Relaxed structures from a DFT study of SiH3SiHSiH3 adsorbed on Ni-terminated δ-Ni2Si(100) (axes b < a < c) precovered with 5.7 Cl per nm²

They can include metastable forms and reference structures, such as a clean host or a free molecule. Learned potentials proposed many of the starting structures, and made any amorphous part.

A slab (Cl6H7Ni48Si27), relaxed in rev-vdW-DF2 with the first 32 atoms held:
88
Lattice="10.2355 0 0 -0.551 10.2207 0 0 0 25" pbc="T T F"
Ni 0.311 1.679 6
Ni 7.85 4.234 6
Ni 5.154 6.789 6
Ni 2.457 9.344 6
Ni 4.737 0.949 6.646
Ni 2.041 3.504 6.646
Ni 9.58 6.059 6.646
Ni 6.883 8.614 6.646
Si 9.008 0.055 6.872
Si 6.311 2.61 6.872
Si 3.615 5.165 6.872
Si 0.918 7.72 6.872
Si 2.542 1.332 7.232
Si -0.155 3.887 7.232
Si 7.384 6.443 7.232
Si 4.687 8.998 7.232
Ni 8.507 2.226 7.459
Ni 5.81 4.782 7.459
Ni 3.114 7.337 7.459
Ni 0.417 9.892 7.459
Ni 6.777 0.401 8.104
Ni 4.081 2.956 8.104
Ni 1.384 5.511 8.104
Ni 8.923 8.067 8.104
Ni 0.762 2.154 8.508
Ni 8.3 4.709 8.508
Ni 5.604 7.264 8.508
Ni 2.907 9.819 8.508
Ni 9.268 0.329 9.154
Ni 6.571 2.884 9.154
Ni 3.874 5.439 9.154
Ni 1.178 7.994 9.154
Si 4.989 1.214 9.301
Si 2.294 3.769 9.286
Si 9.83 6.322 9.273
Si 7.133 8.88 9.281
Si 0.67 10.158 9.733
Si 8.755 2.469 9.79
Si 6.052 5.051 9.77
Si 3.352 7.599 9.759
Ni 2.787 1.592 9.905
Ni 0.094 4.138 9.88
Ni 7.637 6.709 9.905
Ni 4.925 9.252 9.902
Ni 7.208 0.822 10.555
Ni 4.495 3.417 10.559
Ni 1.821 5.965 10.583
Ni 9.367 8.547 10.554
Ni 0.353 1.645 11.105
Ni 7.859 4.253 11.06
Ni 5.147 6.821 11.084
Ni 2.453 9.378 11.055
Ni 4.694 0.921 11.548
Ni 2.009 3.49 11.528
Ni 9.573 5.992 11.504
Ni 6.864 8.591 11.517
Si 6.257 2.563 11.891
Si 0.845 7.665 11.899
Si 3.555 5.137 11.954
Si 8.433 10.191 12.02
Si 10.017 3.801 12.2
Si 7.33 6.382 12.226
Si 4.68 8.981 12.247
Si 2.498 1.326 12.265
Ni 8.453 2.161 12.33
Ni 5.764 4.741 12.38
Ni 3.059 7.341 12.404
Ni 0.409 9.832 12.505
Ni 8.924 8.031 12.931
Ni 6.788 0.438 13.006
Ni 4.096 2.996 13.01
Ni 1.394 5.509 13.075
H 3.321 7.793 13.946
H 1.013 9.941 14.01
H 2.299 5.515 14.348
Cl -0.036 4.252 14.375
Cl 7.706 6.863 14.435
Cl 8.052 1.651 14.512
Cl 2.861 1.849 14.485
Cl 5.29 4.286 14.533
Si 0.206 8.634 14.534
Cl 5.101 9.424 14.482
Si 2.047 7.148 14.64
H 2.631 6.944 16.007
H 8.017 9.363 16.508
Si 9.502 9.324 16.592
H 0.369 0.45 16.922
H -0.308 8.341 17.633

A slab (Cl6H7Ni48Si27), relaxed in rev-vdW-DF2 with the first 32 atoms held:
88
Lattice="10.2355 0 0 -0.551 10.2207 0 0 0 25" pbc="T T F"
Ni 0.311 1.679 6
Ni 7.85 4.234 6
Ni 5.154 6.789 6
Ni 2.457 9.344 6
Ni 4.737 0.949 6.646
Ni 2.041 3.504 6.646
Ni 9.58 6.059 6.646
Ni 6.883 8.614 6.646
Si 9.008 0.055 6.872
Si 6.311 2.61 6.872
Si 3.615 5.165 6.872
Si 0.918 7.72 6.872
Si 2.542 1.332 7.232
Si -0.155 3.887 7.232
Si 7.384 6.443 7.232
Si 4.687 8.998 7.232
Ni 8.507 2.226 7.459
Ni 5.81 4.782 7.459
Ni 3.114 7.337 7.459
Ni 0.417 9.892 7.459
Ni 6.777 0.401 8.104
Ni 4.081 2.956 8.104
Ni 1.384 5.511 8.104
Ni 8.923 8.067 8.104
Ni 0.762 2.154 8.508
Ni 8.3 4.709 8.508
Ni 5.604 7.264 8.508
Ni 2.907 9.819 8.508
Ni 9.268 0.329 9.154
Ni 6.571 2.884 9.154
Ni 3.874 5.439 9.154
Ni 1.178 7.994 9.154
Si 4.99 1.211 9.281
Si 2.288 3.767 9.278
Si 9.828 6.321 9.288
Si 7.133 8.879 9.293
Si 6.067 5.049 9.736
Si 8.734 2.485 9.787
Si 3.361 7.586 9.77
Si 0.67 10.157 9.765
Ni 2.799 1.602 9.906
Ni 0.073 4.138 9.887
Ni 7.631 6.702 9.909
Ni 4.932 9.247 9.901
Ni 1.792 5.931 10.538
Ni 7.184 0.858 10.564
Ni 4.543 3.429 10.563
Ni 9.352 8.516 10.55
Ni 0.328 1.699 11.064
Ni 7.833 4.273 11.112
Ni 5.198 6.784 11.085
Ni 2.485 9.373 11.07
Ni 4.728 0.913 11.513
Ni 1.987 3.495 11.514
Ni 9.593 6.029 11.537
Ni 6.864 8.582 11.539
Si 8.962 0.009 11.899
Si 3.586 5.095 11.914
Si 0.888 7.687 11.874
Si 6.243 2.571 12.018
Si 2.489 1.284 12.224
Si 10.027 3.839 12.227
Si 7.389 6.404 12.258
Ni 3.079 7.287 12.27
Si 4.658 8.952 12.258
Ni 8.461 2.179 12.365
Ni 0.378 9.86 12.377
Ni 5.77 4.755 12.52
Ni 4.066 2.929 12.928
Ni 6.796 0.404 13.017
Ni 8.966 8.102 13
Ni 1.525 5.553 13.072
H 2.17 6.83 13.851
H 5.868 5.344 14.032
Cl 0.193 4.268 14.386
Cl 5.017 9.361 14.449
Cl 2.918 1.72 14.451
Cl 8.008 1.665 14.53
Cl 7.853 6.846 14.475
Cl 0.02 9.294 14.522
Si 4.689 4.372 14.568
Si 3.018 5.965 15.067
H 3.681 7.224 15.522
H 2.061 5.557 16.138
H 5.503 1.955 16.539
Si 5.574 3.442 16.557
H 6.978 3.919 16.716
H 4.745 3.966 17.686

A slab (Cl6H7Ni48Si27), relaxed in rev-vdW-DF2 with the first 32 atoms held:
88
Lattice="10.2355 0 0 -0.551 10.2207 0 0 0 25" pbc="T T F"
Ni 0.311 1.679 6
Ni 7.85 4.234 6
Ni 5.154 6.789 6
Ni 2.457 9.344 6
Ni 4.737 0.949 6.646
Ni 2.041 3.504 6.646
Ni 9.58 6.059 6.646
Ni 6.883 8.614 6.646
Si 9.008 0.055 6.872
Si 6.311 2.61 6.872
Si 3.615 5.165 6.872
Si 0.918 7.72 6.872
Si 2.542 1.332 7.232
Si -0.155 3.887 7.232
Si 7.384 6.443 7.232
Si 4.687 8.998 7.232
Ni 8.507 2.226 7.459
Ni 5.81 4.782 7.459
Ni 3.114 7.337 7.459
Ni 0.417 9.892 7.459
Ni 6.777 0.401 8.104
Ni 4.081 2.956 8.104
Ni 1.384 5.511 8.104
Ni 8.923 8.067 8.104
Ni 0.762 2.154 8.508
Ni 8.3 4.709 8.508
Ni 5.604 7.264 8.508
Ni 2.907 9.819 8.508
Ni 9.268 0.329 9.154
Ni 6.571 2.884 9.154
Ni 3.874 5.439 9.154
Ni 1.178 7.994 9.154
Si 4.982 1.217 9.322
Si 2.295 3.76 9.309
Si 9.828 6.33 9.301
Si 7.136 8.882 9.323
Si 3.36 7.588 9.728
Si 8.739 2.481 9.771
Si 6.047 5.042 9.778
Si 0.669 10.131 9.792
Ni 0.096 4.158 9.899
Ni 7.618 6.703 9.934
Ni 4.928 9.258 9.911
Ni 2.771 1.561 9.966
Ni 4.498 3.388 10.545
Ni 7.195 0.853 10.572
Ni 1.824 6.002 10.587
Ni 9.363 8.497 10.572
Ni 0.304 1.736 11.016
Ni 7.91 4.265 11.018
Ni 5.149 6.865 11.023
Ni 2.542 9.261 11.09
Ni 1.96 3.468 11.542
Ni 9.557 6.046 11.534
Ni 4.718 0.893 11.569
Ni 6.822 8.611 11.578
Si 3.544 5.082 11.95
Si 6.237 2.569 11.996
Si 8.418 10.219 11.959
Si 0.897 7.662 12.127
Ni 5.788 4.774 12.216
Ni 0.415 9.888 12.22
Si 9.995 3.848 12.25
Si 7.423 6.503 12.302
Si 4.64 8.966 12.299
Si 2.583 1.389 12.364
Ni 8.452 2.188 12.37
Ni 3.133 7.228 12.566
Ni 4.088 3.008 12.911
Ni 1.333 5.516 12.963
Ni 8.947 8.116 12.961
Ni 6.81 0.438 13.051
H 3.952 7.062 13.989
Cl 1.704 0.573 14.223
Cl 6.677 5.639 14.179
H 4.231 2.482 14.342
Cl 0.082 4.363 14.449
Cl 8.016 1.737 14.529
Cl 5.001 9.472 14.495
Si 2.811 6.087 14.606
Si 3.787 3.95 15.074
Cl 8.973 8.093 15.075
H 2.72 3.316 15.912
H 5.011 4.09 15.92
H 1.762 8.613 16.252
Si 2.074 7.19 16.558
H 0.9 6.469 17.121
H 3.218 7.113 17.52

A slab (Cl6H7Ni48Si27), relaxed in rev-vdW-DF2 with the first 32 atoms held:
88
Lattice="10.2355 0 0 -0.551 10.2207 0 0 0 25" pbc="T T F"
Ni 0.311 1.679 6
Ni 7.85 4.234 6
Ni 5.154 6.789 6
Ni 2.457 9.344 6
Ni 4.737 0.949 6.646
Ni 2.041 3.504 6.646
Ni 9.58 6.059 6.646
Ni 6.883 8.614 6.646
Si 9.008 0.055 6.872
Si 6.311 2.61 6.872
Si 3.615 5.165 6.872
Si 0.918 7.72 6.872
Si 2.542 1.332 7.232
Si -0.155 3.887 7.232
Si 7.384 6.443 7.232
Si 4.687 8.998 7.232
Ni 8.507 2.226 7.459
Ni 5.81 4.782 7.459
Ni 3.114 7.337 7.459
Ni 0.417 9.892 7.459
Ni 6.777 0.401 8.104
Ni 4.081 2.956 8.104
Ni 1.384 5.511 8.104
Ni 8.923 8.067 8.104
Ni 0.762 2.154 8.508
Ni 8.3 4.709 8.508
Ni 5.604 7.264 8.508
Ni 2.907 9.819 8.508
Ni 9.268 0.329 9.154
Ni 6.571 2.884 9.154
Ni 3.874 5.439 9.154
Ni 1.178 7.994 9.154
Si 2.293 3.762 9.303
Si 9.828 6.32 9.266
Si 7.127 8.877 9.26
Si 4.981 1.228 9.398
Si 8.767 2.504 9.735
Si 3.381 7.605 9.742
Si 6.057 5.021 9.771
Si 0.66 10.163 9.776
Ni 0.097 4.156 9.916
Ni 7.623 6.688 9.888
Ni 4.934 9.283 9.927
Ni 2.781 1.596 9.965
Ni 7.23 0.885 10.518
Ni 9.351 8.516 10.533
Ni 4.508 3.397 10.609
Ni 1.83 5.983 10.557
Ni 2.474 9.317 11.013
Ni 0.327 1.737 11.072
Ni 7.887 4.237 11.098
Ni 5.162 6.772 11.052
Ni 9.561 6.066 11.504
Ni 6.903 8.537 11.484
Ni 2.023 3.553 11.562
Ni 4.558 0.899 11.752
Si 8.973 0.018 11.884
Si 6.286 2.527 11.907
Si 3.589 5.166 11.912
Si 0.894 7.697 11.868
Si 7.354 6.38 12.247
Si 4.722 8.903 12.202
Si 2.38 1.385 12.342
Si 10.013 3.89 12.271
Ni 0.387 9.861 12.341
Ni 5.784 4.703 12.387
Ni 8.481 2.172 12.487
Ni 3.107 7.341 12.47
Ni 6.817 0.304 12.843
Ni 1.38 5.631 13.009
Ni 8.932 8.107 12.981
Ni 4.106 2.954 13.21
H 8.995 2.198 14.003
Si 5.064 0.737 14.072
Cl -0.011 4.583 14.424
Cl 7.657 6.889 14.407
Cl 2.217 2.152 14.466
H 4.975 2.235 14.499
Cl 5.086 4.669 14.524
Cl -0.045 9.297 14.481
Si 7.718 1.358 14.632
Cl 2.541 6.878 14.563
H 8.454 0.431 15.539
H 7.117 2.451 15.459
H 2.259 9.585 16.013
Si 3.713 9.877 16.004
H 4.532 8.642 16.173
H 4.603 0.633 17.085

A slab (Cl6H7Ni48Si27), relaxed in rev-vdW-DF2 with the first 32 atoms held:
88
Lattice="10.2355 0 0 -0.551 10.2207 0 0 0 25" pbc="T T F"
Ni 0.311 1.679 6
Ni 7.85 4.234 6
Ni 5.154 6.789 6
Ni 2.457 9.344 6
Ni 4.737 0.949 6.646
Ni 2.041 3.504 6.646
Ni 9.58 6.059 6.646
Ni 6.883 8.614 6.646
Si 9.008 0.055 6.872
Si 6.311 2.61 6.872
Si 3.615 5.165 6.872
Si 0.918 7.72 6.872
Si 2.542 1.332 7.232
Si -0.155 3.887 7.232
Si 7.384 6.443 7.232
Si 4.687 8.998 7.232
Ni 8.507 2.226 7.459
Ni 5.81 4.782 7.459
Ni 3.114 7.337 7.459
Ni 0.417 9.892 7.459
Ni 6.777 0.401 8.104
Ni 4.081 2.956 8.104
Ni 1.384 5.511 8.104
Ni 8.923 8.067 8.104
Ni 0.762 2.154 8.508
Ni 8.3 4.709 8.508
Ni 5.604 7.264 8.508
Ni 2.907 9.819 8.508
Ni 9.268 0.329 9.154
Ni 6.571 2.884 9.154
Ni 3.874 5.439 9.154
Ni 1.178 7.994 9.154
Si 4.983 1.214 9.288
Si 2.291 3.766 9.295
Si 9.83 6.324 9.292
Si 7.135 8.878 9.295
Si 8.753 2.484 9.775
Si 6.053 5.04 9.771
Si 3.372 7.595 9.75
Si 0.664 10.155 9.754
Ni 2.779 1.588 9.92
Ni 0.097 4.152 9.89
Ni 7.63 6.703 9.895
Ni 4.939 9.26 9.901
Ni 7.219 0.828 10.557
Ni 4.485 3.417 10.554
Ni 1.836 5.971 10.591
Ni 9.342 8.519 10.55
Ni 2.52 9.358 11.035
Ni 0.336 1.72 11.075
Ni 7.882 4.27 11.058
Ni 5.199 6.826 11.051
Ni 4.696 0.947 11.534
Ni 2.012 3.507 11.548
Ni 9.56 6.037 11.54
Ni 6.904 8.599 11.55
Si 6.268 2.575 11.869
Si 0.885 7.684 11.876
Si 8.988 0.01 12.009
Si 3.568 5.127 11.962
Si 10.021 3.843 12.21
Si 7.347 6.397 12.233
Si 4.692 9.006 12.238
Si 2.494 1.331 12.294
Ni 8.453 2.19 12.346
Ni 0.414 9.869 12.286
Ni 5.781 4.739 12.35
Ni 3.119 7.315 12.397
Ni 6.772 0.466 13.004
Ni 4.103 3.001 13.011
Ni 1.377 5.555 13.079
Ni 8.999 8.085 13.063
H 3.756 7.26 13.818
Cl 0.085 4.176 14.387
Cl 7.465 6.977 14.391
Si 0.619 9.105 14.4
Cl 8.035 1.657 14.515
Cl 2.927 1.783 14.498
Cl 5.272 4.309 14.513
H -0.391 7.863 14.472
Cl 4.983 9.54 14.479
Si 2.321 7.466 14.619
H 1.735 6.021 14.677
H 3.078 7.446 15.913
H 0.36 1.454 16.202
Si 0.667 0.016 16.418
H 9.182 9.54 17.034
H 1.307 10.097 17.311

A slab (Cl6H7Ni48Si27), relaxed in rev-vdW-DF2 with the first 32 atoms held:
88
Lattice="10.2355 0 0 -0.551 10.2207 0 0 0 25" pbc="T T F"
Ni 0.311 1.679 6
Ni 7.85 4.234 6
Ni 5.154 6.789 6
Ni 2.457 9.344 6
Ni 4.737 0.949 6.646
Ni 2.041 3.504 6.646
Ni 9.58 6.059 6.646
Ni 6.883 8.614 6.646
Si 9.008 0.055 6.872
Si 6.311 2.61 6.872
Si 3.615 5.165 6.872
Si 0.918 7.72 6.872
Si 2.542 1.332 7.232
Si -0.155 3.887 7.232
Si 7.384 6.443 7.232
Si 4.687 8.998 7.232
Ni 8.507 2.226 7.459
Ni 5.81 4.782 7.459
Ni 3.114 7.337 7.459
Ni 0.417 9.892 7.459
Ni 6.777 0.401 8.104
Ni 4.081 2.956 8.104
Ni 1.384 5.511 8.104
Ni 8.923 8.067 8.104
Ni 0.762 2.154 8.508
Ni 8.3 4.709 8.508
Ni 5.604 7.264 8.508
Ni 2.907 9.819 8.508
Ni 9.268 0.329 9.154
Ni 6.571 2.884 9.154
Ni 3.874 5.439 9.154
Ni 1.178 7.994 9.154
Si 9.833 6.317 9.252
Si 7.125 8.88 9.278
Si 2.311 3.747 9.376
Si 4.974 1.208 9.593
Si 1.219 0.015 9.73
Si 8.745 2.482 9.784
Si 6.044 5.047 9.769
Si 3.388 7.553 9.776
Ni 0.109 4.143 9.907
Ni 7.634 6.713 9.911
Ni 4.944 9.203 9.956
Ni 2.803 1.602 10.165
Ni 4.446 3.493 10.538
Ni 9.386 8.572 10.518
Ni 7.215 0.813 10.567
Ni 1.875 5.953 10.593
Ni 2.417 9.347 10.852
Ni 7.922 4.337 10.976
Ni 0.333 1.729 11.113
Ni 5.25 6.824 11.101
Ni 9.606 6.07 11.479
Ni 6.996 8.617 11.551
Ni 1.954 3.641 11.657
Si 6.174 2.466 11.817
Si 0.891 7.732 11.834
Ni 4.845 0.398 11.914
Si 9.045 0.05 11.986
Ni 5.778 4.656 12.232
Ni 8.427 2.286 12.261
Si 9.977 3.967 12.282
Si 7.461 6.447 12.291
Ni 3.16 7.41 12.254
Si 3.555 5.108 12.45
Ni 0.48 9.965 12.474
Si 5.144 8.569 12.722
Ni 4.006 2.711 12.752
Ni 9.035 8.094 12.885
Si 1.854 1.835 13.006
Ni 1.289 5.74 13.054
Si 2.584 9.594 13.101
Ni 6.973 0.474 13.173
H 2.842 8.18 13.793
Cl 6.752 5.423 14.145
Si 4.654 1.075 14.156
H 4.434 2.722 14.273
Cl -0.256 4.765 14.393
Cl 8.385 1.755 14.456
H 8.96 7.877 14.453
H 6.144 0.865 14.57
Cl 3.054 5.493 14.639
Si -0.056 9.038 14.565
Cl 5.397 8.283 14.831
Cl 1.462 2.117 15.062
H 1.006 8.255 15.271
H 4.071 0.665 15.47
H 9.564 9.981 15.531
